With DFT-r2SCAN, we obtain for the 40 In atoms in amorphous In-Ga-Zn oxide (In:Ga:Zn = 5:1:3) (defect-free, quenched sample 5) (remark: not checked against measurements; a learned potential made the glass) a mean initial-state In 1s binding-energy shift (of the 19 bonded to 5 O, relative to the mean of all) of 0.05 eV and a mean initial-state In 1s binding-energy shift (of the 19 bonded to 6 O, relative to the mean of all) of -0.06 eV.